Dy4MgAl3B16 (Pmm2), (122) surface / r²SCAN / specific surface energy: 2.00 J/m2
Sn(C2H6)(HF)2F2·2H2O (P1), (001) surface / r²SCAN+rVV10 / specific surface energy: 0.16 J/m2